[DFT-LDA] CoCuPt8 (Cmmm, No. 65) (remark: doubtful: it includes the strain energy of another functional's geometry): energy of formation = 0.00 eV per atom
[r2SCAN meta-GGA] Li2CdPbO4 (I-42m, No. 121) (remark: doubtful: it relaxed to a cell whose proportions differ from the given one's by over 8%): energy of formation = -1.50 eV per atom
[HSE06 hybrid DFT] CsTlTiCl5Br (Imm2): computed band gap = 3.15 eV
[DFT-LDA] CsRbNa2Cd2O4 (Cm, No. 8): volume = 18.0 Å³ per atom
[bond-order (force field)] Cd5Se3Te2 (Imm2, No. 44), (010) plane strained biaxially by +1.6%: lowest optical phonon at the zone centre (negative if imaginary) = 44.31 cm⁻¹
[DD-RSH-CAM] Zn2PN3 (Cmc21), -2% uniaxial strain along [100]: computed smallest direct gap = 5.762 eV
[GGA-PBEsol] MgTi2Rh3 (P4/mmm): resistivity at 300 K = 44.9 μΩ cm
[GGA-PBEsol] CaZn2SiAs (I4mm, No. 107): volume = 18.6 Å³ per atom
[rVV10] 1T-VS2 (P-3m1), +2.4% uniaxial strain along [11-20], other dimensions held: lowest optical phonon at the zone centre (negative if imaginary) = 115.6 cm⁻¹
[GGA-PBEsol] Al2STe2 (Imm2, No. 44): highest zone-centre vibration of the computed cell = 459.6 cm⁻¹
[MACE-MPA-0 (machine-learned potential)] Sn2Si7C (R3m, No. 160): elastic constant C44 = 25.45 GPa, Poisson's ratio (Hill average) = 0.304, Vickers hardness (empirical estimate) = 4.808 GPa, longitudinal speed of sound in a polycrystal = 5.668 km/s, transverse speed of sound in a polycrystal = 3.009 km/s, elastic Debye temperature = 362.5 K
[HSE06 hybrid DFT] Zn4STe3 (Amm2, No. 38): computed smallest direct gap = 1.416 eV